Computed values

## monoclinic Mn1 Pt1 S2 Se2 (space group P2/m)
r²SCAN+rVV10 results
remark: not the ground state; doubtful: the cell and its end members may not have kept one structure
mixing enthalpy with respect to P2/m MnPtSe₄ and P2/m MnPtS₄: 7.097 meV/atom